Calculated properties

Compound	System	Method	Remark	Fragmentation energy at 0 K [eV]
InCl₂(NC₄H₈)⁻(g) → InCl₂(g) + NC₄H₈⁻(g)	ligand: pyrrolidino	ωB97M-V//ωB97X-D3(BJ)	not checked against measurements	3.65
gas-phase CO elimination from Ru(CO)₃(N₂)⁻ yielding Ru(CO)₂(N₂)⁻	-	ωB97M-V//ωB97X-D3(BJ)	not checked against measurements	1.63
gas-phase dissociation MoO2Cl(NEtMe)⁺ → MoOCl(NEtMe)⁺ + O	-	ωB97M-V//ωB97X-D3(BJ)	not checked against measurements; the ion is at best metastable	4.77
the gas-phase dissociation RhF2(OH)⁻ → RhF2⁻ + OH	-	ωB97M-V//ωB97X-D3(BJ)	not checked against measurements	2.55
the gas-phase dissociation GeEtCl2⁺ → GeEtCl + Cl⁺	-	ωB97M-V//ωB97X-D3(BJ)	not checked against measurements	8.11
gas-phase dissociation Ru(dmbd)(CO)3⁺ → Ru(dmbd)(CO)2⁺ + CO	dmbd: 2,3-dimethylbutadiene	ωB97M-V//ωB97X-D3(BJ)	not checked against measurements; far from the other functionals	1.05
gas-phase dissociation RhMeCl2⁺ → RhCl2 + CH3⁺	-	ωB97M-V//ωB97X-D3(BJ)	not checked against measurements; a ground state's spin is unsure	2.07
gas-phase dissociation Mo(O)MeCl⁻ → Mo(O)Me + Cl⁻	-	ωB97M-V//ωB97X-D3(BJ)	not checked against measurements	2.72
the gas-phase dissociation Ru(allyl)Br(CO)⁺ → Ru(allyl)(CO) + Br⁺	-	ωB97M-V//ωB97X-D3(BJ)	not checked against measurements	6.88
reaction SnO⁺(g) → Sn(g) + O⁺(g)	-	ωB97M-V//ωB97X-D3(BJ)	not checked against measurements; unsure, as CCSD(T) disagrees; an atom's spin-orbit lowering may be too small	9.59
gas-phase dissociation Te(iPr)2⁺ → Te(iPr) + iPr⁺	-	ωB97M-V//ωB97X-D3(BJ)	not checked against measurements; a structure keeps a stray imaginary mode	1.82
gas-phase dissociation Ir(Me-amd)(cod)⁻ → Ir(cod)⁻ + Me-amd	Me-amd: N,N'-dimethylacetamidinato, cod: 1,5-cyclooctadiene	ωB97M-V//ωB97X-D3(BJ)	not checked against measurements; more diffuse functions might bind the anion more; the ion is at best metastable; a dipole-bound anion wouldn't show in this basis	4.03
the gas-phase dissociation Hf(SiH3)Cl3⁻ → HfCl3⁻ + SiH3	-	ωB97M-V//ωB97X-D3(BJ)	not checked against measurements	2.72
reaction HfHCl₂⁺(g) → HfHCl⁺(g) + Cl(g)	-	ωB97M-V//ωB97X-D3(BJ)	not checked against measurements	5.00
reaction GeHI⁺(g) → GeH⁺(g) + I(g)	-	ωB97M-V//ωB97X-D3(BJ)	not checked against measurements	1.45
loss of F⁺ from gas-phase MoF₅Cl⁺ leaving neutral MoF₄Cl	-	ωB97M-V//ωB97X-D3(BJ)	not checked against measurements	9.18
the gas-phase dissociation FeOCl2⁺ (rearranged) → FeOCl⁺ + Cl	-	ωB97M-V//ωB97X-D3(BJ)	not checked against measurements; unsure, as CCSD(T) disagrees	2.75
the gas-phase dissociation PdO(OH)⁻ → Pd(OH)⁻ + O	-	ωB97M-V//ωB97X-D3(BJ)	not checked against measurements	4.02
F⁻ + Fe(CO) dissociation channel of isolated FeF(CO)⁻	-	ωB97M-V//ωB97X-D3(BJ)	not checked against measurements; spin-contaminated; a ground state's spin is unsure	3.74
Cl⁻ + NF dissociation channel of the weakly bound gas-phase adduct NFCl⁻	-	ωB97M-V//ωB97X-D3(BJ)	not checked against measurements; a ground state's spin is unsure	0.12
gas-phase dissociation AlCl2(OMe)⁺ → AlCl2 + OCH3⁺ (rearranged)	-	ωB97M-V//ωB97X-D3(BJ)	not checked against measurements	1.75
loss of I⁺ from gas-phase CoI₂⁺ leaving neutral CoI	-	ωB97M-V//ωB97X-D3(BJ)	not checked against measurements; includes a large, rough spin-orbit shift; a ground state's spin is unsure	3.38
reaction Sn(NCO)₄⁺(g) → Sn(NCO)₃(g) + NCO⁺(g)	-	ωB97M-V//ωB97X-D3(BJ)	not checked against measurements	4.38
the gas-phase dissociation SiH2FBr⁻ → SiH2Br + F⁻	-	ωB97M-V//ωB97X-D3(BJ)	not checked against measurements	3.27
gas-phase dissociation AlH(AsH3)⁻ (rearranged) → Al(AsH3)⁻ + H	-	ωB97M-V//ωB97X-D3(BJ)	not checked against measurements	4.73
reaction (COF)₂⁺(g) → CFCFO⁺(g) + O(g)	parent molecule: oxalyl fluoride	ωB97M-V//ωB97X-D3(BJ)	not checked against measurements	6.04
reaction HN₃⁺(g) → NNN⁺(g) + H(g)	parent molecule: hydrazoic acid	ωB97M-V//ωB97X-D3(BJ)	not checked against measurements	4.09
the gas-phase dissociation InMeBr⁻ → InBr⁻ + CH3	-	ωB97M-V//ωB97X-D3(BJ)	not checked against measurements	2.27
F⁻ + PtF dissociation channel of isolated PtF₂⁻	-	ωB97M-V//ωB97X-D3(BJ)	not checked against measurements	4.20
gas-phase dissociation AcOMe⁻ (in loosely held pieces) → OAc⁻ + CH3	parent molecule: methyl acetate	ωB97M-V//ωB97X-D3(BJ)	not checked against measurements; the ion is at best metastable	0.18
gas-phase dissociation MgCp(NHMe)⁻ → Mg(NHMe)⁻ + Cp	-	ωB97M-V//ωB97X-D3(BJ)	not checked against measurements; the ion is at best metastable	2.41
reaction RuCl₃(OH)⁺(g) → RuCl₃(g) + OH⁺(g)	-	ωB97M-V//ωB97X-D3(BJ)	not checked against measurements	5.93